Calculated properties

## InGaZnO₄ in the amorphous phase, In atom (bonded to 4 O at 2.02 to 2.18 Å), quenched sample no. 4, free of defects
DFT (r2SCAN) results
remark: such values missed their lab check, which had only other elements; a learned potential made the glass
quadrupole coupling C_Q of ¹¹⁵In: -147 MHz
field-gradient asymmetry η: 0.52

## initially bare Cu(111), after adding 9.1 Cl per nm², one impact of a neutral 50 eV Ar atom, incident along the normal, aimed at a point 0.1 Å from the middle of the widest gap between the top atoms, on a line that passes 0.09 Å from Cu 0.5 Å below the top and 1.39 Å from Cu 2.5 Å below the top, slab at 0 K
r2SCAN molecular dynamics results
remark: not checked against measurements; the pseudopotentials make the closest collision's repulsion too high; one trajectory, not a mean
kinetic energy of the reflected Ar: 5.20 eV
share of its energy that the reflected Ar keeps: 10.4 %
exit angle of the reflected Ar (from the normal): 4 degrees
scattering angle of the reflected Ar (from its incident direction): 176 degrees

## amorphous In2O3, O atom (bonded to 4 In; 2.92 Å from the defect) at an O vacancy holding one H (charge +1; as H on metal; the missing O was bonded to 3 In; nearest metals In at 1.9 Å, In at 2.0 Å, In at 2.9 Å, In at 3.6 Å and In at 3.7 Å)
DFT (r2SCAN) results
remark: such values missed their lab check; a learned potential made the glass
quadrupole coupling C_Q of ¹⁷O: -3.02 MHz
field-gradient asymmetry η: 0.17

## amorphous oxide with a metal composition of In:Ga:Zn = 3:1:2, O atom (bonded to 1 In, 1 Ga and 2 Zn at 1.86 to 2.17 Å), quenched sample no. 6, free of defects
LAK on r2SCAN geometries results
remark: such values missed their lab check; a learned potential made the glass
quadrupole coupling C_Q of ¹⁷O: -4.38 MHz

## aqueous reaction of H₃PO₄ with SiF₃–NH₂ (a molecular model of silicon nitride) to cleave the Si–N linkage, plus 3 explicit H2O, etchant conc. 1 M, proceeding associatively
ωB97M-V/SMD//B3LYP-D4 results
remark: this method missed its lab check; no saddle was found, so a constrained structure stands in for it
electronic energy of the first transition state relative to the separated reactants (Si-O forms): -27.5 kJ/mol

## amorphous oxide with a metal composition of In:Ga:Zn = 3:2:1, In atom (bonded to 5 O; 3.19 Å from the defect) at interstitial H (charge -1; as H on metal; nearest metals In at 1.9 Å, In at 1.9 Å, Zn at 2.7 Å, In at 3.2 Å and In at 3.3 Å)
DFT (r2SCAN) results
remark: not checked against measurements; a learned potential made the glass; usually not the lowest form at this charge; without the cell's charged background, about 0.2 eV higher per unit of positive charge; with the core hole its sign may differ
initial-state In 1s binding-energy shift (relative to its element's mean in the defect-free film): -0.21 eV
initial-state In 1s binding-energy shift (relative to the same atom without the defect): -0.09 eV

## cyclo[CH2CH2CH2CHCH] adsorbed on Ni/Si-terminated NiSi(111)
rev-vdW-DF2 results
remark: this method missed its lab check
adsorption energy (negative if bound): -1.73 eV
formation energy (against CH4(g) and H2(g)): 3.08 eV

## amorphous Si2N2O, reaction Si-N + H2O → Si-OH + H-N of one molecule with one Si-N bond, at one 1.75 Å bond picked as typical, with the attacked Si bonded to 1 O and 3 N, and the leaving N to 3 Si at angles of 87° and 134° to the bond
r2SCAN+rVV10 results
remark: this method missed its lab check on reaction energies; a learned potential made the glass; other bonds change too; the attacked bond doesn't fully break
reaction energy (from the free gas and the empty glass, negative if favourable): 0.57 eV

## amorphous SiO2 with 4.1 OH per nm², reaction O-H* + SiMe3(NHSiMe3) → O-SiMe3* + SiMe3(NH2) (SiMe3(NHSiMe3) = hexamethyldisilazane), 1.45 nm² cell, gas at 10 Pa
transition-state theory on rev-vdW-DF2//r2SCAN+rVV10 results
remark: this method missed its lab check on sticking probabilities; one patch of a glass that a learned potential made; the reference surface relaxed to a lower form; the slab has a lower form
log10 of the net rate per site in s⁻¹, ignoring competing reactions (150 °C): 1.7
log10 of the net rate per site in s⁻¹, ignoring competing reactions (250 °C): 0.7
log10 of the net rate per site in s⁻¹, ignoring competing reactions (350 °C): 0.1
log10 of the net rate per site in s⁻¹, ignoring competing reactions (450 °C): -0.4

## TiN in Fm-3m, He trapped at a vacancy of N, He next to 3 Ti and 3 N
DFT (r2SCAN) results
Bader charge of He: -0.15 e
Bader volume of He: 4.3 Å³

## bare W(110) versus amorphous SiO2 with 4.1 OH per nm², initial uptake of tetrakis(dimethylamido)zirconium with no inhibitor, precursor at 10 Pa
transition-state theory on r2SCAN+rVV10 (no better than guessing on published processes) results
remark: this method missed its lab check on sticking probabilities; first steps on ideal surfaces, not a film's selectivity; one patch of a glass that a learned potential made; the slab has a lower form; this approach missed its lab check on selectivity; uptake on SiO2 may be too high; uptake on W(110) may be too high
log10 of the uptake rate on W(110) over that on SiO2 (150 °C): 0.0
log10 of the uptake rate on W(110) over that on SiO2 (250 °C): 0.0
log10 of the uptake rate on W(110) over that on SiO2 (350 °C): 0.0

## clean Ru(0001), reaction [C5H9O2]* + HfCl4 → Cl* + [C5H9O2]HfCl3* at a full inhibitor layer of pivalic acid (bound by tBuCOOH → C5H9O2* + ½ H2; 3.8 per nm²), slab cell with a surface area of 1.57 nm²
optB88-vdW//r2SCAN+rVV10 results
remark: not checked against measurements; the top may be a constrained point on the way into the layer
transition-state energy (relative to the separated reactants): 0.42 eV

## elementary step SiFCH₃* + * → CH₃* + SiF* on Ir(111)
RPBE//rev-vdW-DF2 results
activation barrier from the adsorbed reactant: 0.57 eV

## a-Al₂O₃ on a-InGaZnO₄, O atom (bonded to 1 Ga at 1.97 Å, 1 Zn at 2.09 Å and 2 In at 2.11 to 2.45 Å; 1.2 Å from the defect's centre; 6.8 Å into the amorphous InGaZnO4 from the interface) at an O vacancy (charge +2; 6.4 Å into the amorphous InGaZnO4 from the interface) in a stack
HSE06 ΔSCF results
remark: atoms' shifts narrowly missed their lab check; one small model of the interface; includes a wider rearrangement of the stack; atoms move off their sites; the defect has rebonded away from its first site
core-level O 1s binding-energy shift (relative to the same atom without the defect): 1.22 eV

## gaseous Ti(NMe2)(OH), name: (dimethylamido)(hydroxo)titanium
binary-encounter-Bethe (BEB) theory on Hartree-Fock orbitals with an ωB97M-V threshold results
remark: not checked against measurements; Hartree-Fock's electronic state may differ from DFT's
electron-impact ionization rate coefficient (Maxwellian electrons, kT = 2 eV): 8.7e-16 m³/s
electron-impact ionization rate coefficient (Maxwellian electrons, kT = 3 eV): 4.4e-15 m³/s
electron-impact ionization rate coefficient (Maxwellian electrons, kT = 5 eV): 2.2e-14 m³/s
electron-impact ionization rate coefficient (Maxwellian electrons, kT = 10 eV): 9.7e-14 m³/s

## interstitial O in amorphous In-Ga oxide (In:Ga = 1:2), at a site where it rests at charge 0 as a peroxide ion, with O bonded to Ga at 1.90 Å, Ga at 2.05 Å, and O bonded to Ga at 1.97 Å, Ga at 2.01 Å
HISS results
remark: a learned potential made the glass; not checked against measurements, and a related check on crystals missed; a single hole may be bound too weakly; one site in one model; includes a lasting rearrangement of the glass
effective correlation energy U: -1.15 eV

## the gas-phase dissociation ZnCl2(OMe2)⁺ → ZnCl2 + Me2O⁺
ωB97M-V//ωB97X-D3(BJ) results
remark: not checked against measurements
dissociation energy at 0 K: 0.37 eV

## a free-standing (011) film of 4 cation layers cut from polar orthorhombic (Pca21) ZrO2, polar axis c, 1×2 cell, with 1 × (O²⁻ added on the positive face and O²⁻ taken off on the negative face) per 76 Å² cell, faces named by its polarization as cut
r2SCAN+rVV10 results
remark: not checked against measurements; the film left that phase as it relaxed, and what it became depends on the search
excess energy per surface area (mean of both faces, relative to the crystal): 1.661 J/m²
energy relative to the bulk monoclinic (P21/c) phase: 1015.1 meV per cation
vacuum level at the polarization's positive face minus that at its negative face: 0.71 eV

## amorphous oxide with a metal composition of In:Ga:Zn = 1:1:2, Zn atom (bonded to 4 O; to 5 O without the defect; 3.25 Å from the defect) at interstitial H (charge -1; as H on metal; nearest metals Ga at 1.7 Å, In at 1.9 Å, Zn at 2.7 Å, In at 3.1 Å and Zn at 3.2 Å)
LAK on r2SCAN geometries results
remark: such values missed their lab check; a learned potential made the glass; usually not the lowest form at this charge
quadrupole coupling C_Q of ⁶⁷Zn: -22.5 MHz

## Σ9 (771)/(5̄5̄7) asymmetric tilt CSL boundary about the [11̄0] axis in fcc Ag
DFT-PBEsol results
remark: the same calculation in r2SCAN missed its lab check; a lower structure may exist
grain boundary energy: 0.568 J/m²

## sublimation 1/3 Ga3(NMe2)3H6(s) → GaC2H8N(g), molecular crystal, space group P21/c, Z = 4 in the primitive cell
rev-vdW-DF2 results
remark: this method missed its lab check on differences between like compounds
change in zero-point energy on sublimation: -6.7 kJ/mol

## amorphous oxide with a metal composition of In:Ga:Zn = 4:1:1, Zn atom (bonded to 4 O at 1.97 to 2.02 Å), quenched sample no. 1, free of defects
DFT (r2SCAN) results
remark: such values missed their lab check; a learned potential made the glass
quadrupole coupling C_Q of ⁶⁷Zn: -10.3 MHz
field-gradient asymmetry η: 0.69

## reaction Si(OH)₂(CH₃)₂ + HF → SiF(OH)(CH₃)₂ + H₂O in aqueous solution, solutes in molecular (undissociated) form, 1 M in pure water, implicit solvation only
LC-ωPBE-D3(BJ)/SMD//B3LYP-D4 results
remark: checked against only a few measurements; the continuum hydrates HF too weakly
Gibbs energy of reaction at 25 °C: -41.8 kJ/mol

## Rh₂Ta in No. 62, geometry optimized at the r²SCAN level, axis convention b < a < c
HSE06 + Boltzmann transport with a constant mean free path results
remark: the same calculation in r2SCAN missed its lab check
apparent carrier density from the size of the mean Hall coefficient at 295 K: 0.704 ×10²² cm⁻³
Hall mobility at 295 K per nm of mean free path: 3.31 cm²/(V s)

## dissociative (e,2e) reaction of gas-phase CHFBrI leading to neutral CHFBr and the I⁺ ion
CCSD(T)//ωB97X-D3(BJ) results
thermochemical threshold energy at 0 K: 12.32 eV

## gaseous Cu(acac)(CO), name: (acetylacetonato)(carbonyl)copper
ωB97X-D3(BJ) results
Hirshfeld charge on the Cu atom: 0.42 e
Hirshfeld charge on the acetylacetonato ligand: -0.42 e
Hirshfeld charge on the carbonyl ligand: 0.00 e

## bare monoclinic HfO2(-111), Cl atom (bonded to Mo, and to Hf of the surface; one of 2 alike) of intact adsorbed MoO2Cl2, coverage 0.76 per nm²
r2SCAN ΔSCF on r2SCAN+rVV10 geometries results
remark: its lab check passed, but had no case like this
core-level Cl 2p3/2 binding energy (from the vacuum level of the adsorbate-free surface, calibrated to one measured line): 203.88 eV

## clean W(110), reaction AlMe3 → C3H8Al* + H* (by C-H scission; AlMe3 = trimethylaluminium), 10 Pa gas pressure, 1.13 nm² cell
transition-state theory on optB88-vdW//r2SCAN+rVV10 results
remark: r2SCAN+rVV10 missed its lab check on sticking probabilities; a lower path may exist; with estimated vibrations
Arrhenius activation energy of the reaction from the adsorbed state (250 °C): 0.45 eV
log10 of the rate constant of the reaction from the adsorbed state in s⁻¹ (250 °C): 9.3
log10 of the reverse rate constant in s⁻¹ (250 °C): 4.0
log10 of the reaction probability per collision (250 °C): 0.0

## As + Os system (two neutral atoms in free space), lowest electronic state found, unrestricted calculation
scalar-relativistic r2SCAN results
net number of unpaired spins (0.8 Å apart): 1
net number of unpaired spins (0.9 Å apart): 1
net number of unpaired spins (1 Å apart): 1
net number of unpaired spins (1.1 Å apart): 1
net number of unpaired spins (1.2 Å apart): 1
net number of unpaired spins (1.3 Å apart): 1

## TS3 structure on the Ge–O cleavage pathway of GeCl(OH)₂-OGeH₃ (a molecular model of GeO₂) reacting with H₃PO₄ in water, 3 further explicit waters, etchant at 1 mol/L, associative path; at this point: Ge-O breaks
ωB97M-V/SMD//B3LYP-D4 results
Ge-O Wiberg bond order (bond to the leaving group): 0.06
intrinsic atomic orbital charge on the central Ge: 1.62 e
intrinsic atomic orbital charge on the leaving O: -0.83 e

## the gas-phase dissociative ionization e⁻ + HfCl3(NEt2) → HfCl2(NEt2)⁺ (rearranged) + Cl + 2 e⁻
B2GP-PLYP-D3(BJ)//ωB97X-D3(BJ) results
remark: not checked against measurements
thermochemical threshold energy at 0 K: 11.63 eV

## Al_In + H near the interface of amorphous Al₂O₃ on amorphous In₃GaZn₂O₈, depth in a-Al₂O₃ = 0.1 Å, relative to interface 1
hybrid DFT (HSE06) results
remark: one site in one model
net spin moment (charge state -1): 0.00 μB